Calculated properties

Crystal, Symmetry, Case, Theory, Result
AlPd3, Pm-3m, -, PET-OMat-S (machine-learned potential), E_f -0.6 eV atom⁻¹
Ta2Ni5Pd5, Pmmm, -1% uniaxial strain along [010], r²SCAN, density of states N(E) averaged over approximately EF ± 0.4 eV 0.742 states/eV per atom; total energy per atom referenced to zero strain 0.718 meV/atom; σ_uniaxial (tensile > 0) -1.715 GPa